{"compound": "ZnCd₃Mg₂Se₆", "space_group": "Cm", "system": "neutral Mg interstitial, 36-atom cell, chemical potentials of the pure elements", "method": "SCAN+rVV10", "remark": "doubtful: it includes the strain energy of another functional's geometry", "formation energy E_f [eV]": 0.66}